DFT results

compound, space group, system, method, V/N [Å³/atom]
Co-Rh-Al compound CoRhAl2, P4/mmm, -, SevenNet-0 (machine-learned potential), 12.7
Hg4S3Te, I-42m, -1.2% biaxial strain in the (001) plane, Stillinger-Weber (force field), 26.8